Computed values

TiV4Fe5 (space group #123) / DFT-r2SCAN / volume magnetization μ0M 0.33 T / degree of spin polarisation at the Fermi energy 27 %
KHC3O2 (space group #14) / DFT-r2SCAN / B/G ratio 2.35 / longitudinal sound velocity vL 4.23 km/s / transverse speed of sound 2.20 km/s / average elastic wave velocity vm 2.47 km/s / θD 314 K / κL,min 0.88 W/mK
C16H8F4I2N2S (space group C2/c) / r2SCAN+rVV10 / EFG tensor eigenvalue Vzz for N -8.44 ×10²¹ V/m² / electric field gradient asymmetry η at the nitrogen nucleus 0.25 / absolute value of eQV_zz/h at the nitrogen nucleus 4.17 MHz / frequency of the uppermost N NQR line 3.39 MHz / EFG tensor eigenvalue Vzz for S -22.0 ×10²¹ V/m² / electric field gradient asymmetry η at the sulfur nucleus 0.85
CaTeSe2 (space group P4/mmm) / r2SCAN+rVV10 / total DOS at the Fermi energy calculated with SOC 0.27 per eV per atom
MgZn3Al12 (space group P4/mmm) / DFT-r2SCAN / R at λ = 450 nm 89 % / R at λ = 550 nm 88 % / R at λ = 633 nm 83 % / R at λ = 650 nm 82 %
Sc6SbAs5 (space group #12) / DFT-r2SCAN / real part of the dielectric function at 633 nm 8.9 / imaginary part of the dielectric function at 633 nm 14
ScHfSnC (space group P-6m2) / DFT-r2SCAN (remark: metallic, and in good metals electrons carry most of the heat) / B/G ratio 1.44 / longitudinal sound velocity vL 5.33 km/s / transverse speed of sound 3.20 km/s / average elastic wave velocity vm 3.54 km/s / θD 404 K / κL,min 0.96 W/mK
Na2CuFeO4 (space group #10) / r2SCAN+U / hull distance 27 meV per atom / ρ 4.60 g/cm^3
AuAsF6 (space group #206) / DFT-r2SCAN / EFG tensor eigenvalue Vzz for As -0.16 ×10²¹ V/m² / electric field gradient asymmetry η at the arsenic nucleus 0.00 / absolute value of eQV_zz/h at the arsenic nucleus 1.20 MHz / frequency of the uppermost As NQR line 0.600 MHz / EFG tensor eigenvalue Vzz for F 20.8 ×10²¹ V/m² / electric field gradient asymmetry η at the fluorine nucleus 0.09
C14H13PS (space group P21) / r2SCAN+rVV10 / electron effective mass mn* (density of states) 3.5 mₑ / effective density of states at the conduction band edge at room temperature 1.6e+20 cm⁻³ / energy separation to the next conduction band 0.02 eV / hole eff. mass 13 mₑ / hole DOS effective mass 15 mₑ / effective valence band density of states (300 K) 1.5e+21 cm⁻³
NbRhSb (space group #216) / DFT-r2SCAN / total DOS at the Fermi energy calculated with SOC 0.64 per eV per atom
C22H24Cl2Cu2F2N4O12 (space group P-1) / r2SCAN+rVV10 / calculated smallest direct gap 1.86 eV